Simulation summary

Compound	Space group	Case	Theory	Sb Mössbauer isomer shift with respect to InSb [mm/s]	Sb quadrupole coupling constant [mm/s]	Electric field gradient V_zz at Sb [×10²¹ V/m²]	Asymmetry parameter of the electric field gradient at Sb
Ta2Co2InSb	I-42d	121Sb Mössbauer spectrum	r²SCAN	3.41	-0.65	1.49	0.00
CuSbTe3	P21/m	Mössbauer hyperfine parameters of 121Sb	r²SCAN+rVV10	-5.14	5.11	-11.7	0.50
Ba2ZnSbS5	Cmc21	Mössbauer hyperfine parameters of 121Sb	r²SCAN+rVV10	-3.74	4.43	-10.1	0.16
Pd5SbSe2	I4/mmm	Mössbauer hyperfine parameters of 121Sb	r²SCAN+rVV10	0.78	-0.83	1.90	0.00
Au4GaSb	P-1	Mössbauer hyperfine parameters of 121Sb	r²SCAN	-2.76	2.48	-5.65	0.43
LaZrSb	P4/nmm	Mössbauer hyperfine parameters of 121Sb	r²SCAN+rVV10	1.82	-0.55	1.26	0.00
Pb3Ga3Ge2SbO14	P321	121Sb Mössbauer spectrum	r²SCAN	8.19	1.64	-3.74	0.00
Fr5AgSb2	R-3m	Mössbauer hyperfine parameters of 121Sb	r²SCAN+rVV10	0.72	-3.16	7.21	0.00
Hf3TiSb2	Immm	Mössbauer hyperfine parameters of 121Sb	r²SCAN	2.72	-0.74	1.70	0.06
Ba2LaSbO6	C2/m	121Sb Mössbauer spectrum	r²SCAN	8.02	0.12	-0.28	0.73
Zr3C2Sb	P63/mmc	121Sb Mössbauer spectrum	r²SCAN	0.11	10.07	-23.0	0.00
Au4BiSb	Amm2	Mössbauer hyperfine parameters of 121Sb	r²SCAN	-1.99	-2.42	5.51	0.63
SrAu3Sb	Cmcm	Mössbauer hyperfine parameters of 121Sb	r²SCAN+rVV10	0.37	-1.73	3.94	0.40
Y6CoSb2	P-62m	Mössbauer hyperfine parameters of 121Sb	r²SCAN+rVV10	1.75	1.15	-2.62	0.00
SbPO4 (antimony(III) phosphate)	Pnma	Mössbauer hyperfine parameters of 121Sb	r²SCAN+rVV10	-6.42	13.49	-30.8	0.06
PtSn6Sb	C2/m	Mössbauer hyperfine parameters of 121Sb	r²SCAN	-1.14	3.24	-7.38	0.96
Ba2Pt6SiSb	C2/m	Mössbauer hyperfine parameters of 121Sb	r²SCAN	2.69	-2.35	5.36	0.51
BaYbCdSbP	Cmc21	Mössbauer hyperfine parameters of 121Sb	r²SCAN+rVV10	0.99	7.63	-17.4	0.13
AgMoSbO6	P-31c	121Sb Mössbauer spectrum	r²SCAN	7.53	-0.73	1.67	0.00
Sc2CuSb	Amm2	121Sb Mössbauer spectrum	r²SCAN	1.96	2.78	-6.33	0.54
Sc4SbS2	Cmcm	Mössbauer hyperfine parameters of 121Sb	r²SCAN	1.70	5.04	-11.5	0.76
Sr6PtSb2	P-62m	Mössbauer hyperfine parameters of 121Sb	r²SCAN+rVV10	1.33	0.12	-0.27	0.00
YScSbSe	R3m	Mössbauer hyperfine parameters of 121Sb	r²SCAN+rVV10	1.40	0.25	-0.57	0.00
VSbO2F6	P-1	Mössbauer hyperfine parameters of 121Sb	r²SCAN+rVV10	9.51	-3.58	8.16	0.41